compound; symmetry; functional; electronic DOS in a window of about ±0.2 eV centered on the Fermi energy [states/eV per atom]
tetragonal dihafnium silicide (Hf2Si); I4/mcm; r2SCAN; 0.363